Computed values

W5Mo (space group Cmmm) (-3% uniaxial strain along [100]) was studied in EAM (force field), where its energy relative to the unstrained cell equals 18.14 meV/atom and its uniaxial stress, positive in tension equals -12.00 GPa.
Within DFT-PBEsol, orthorhombic Ga2PN (space group Ima2, no. 46) (Ima2 order) is found to have a density of 4.944 g/cm³, a mean distance to the nearest neighbour of 2.072 Å, a lattice constant a of 7.011 Å, a lattice constant b of 7.066 Å and a lattice constant c of 10.00 Å.
monoclinic AlGaV2Se8 (space group C2, no. 5) (+1.5% biaxial strain in the (001) plane, other dimensions held) was studied in CHGNet 0.3.0 (machine-learned potential), where its energy relative to the unstrained cell equals 0.788 meV/atom and its mean in-plane stress, positive in tension equals 0.270 GPa.
trigonal PbZn2S2Se (space group P3m1, no. 156) was studied in WC, where its mean electron mass equals 1.23 m_e.